We ran DFT-r2SCAN on CrZrCN (R3m) (remark: not the ground state) and found that its cell volume per atom is 10.9 Å3/atom.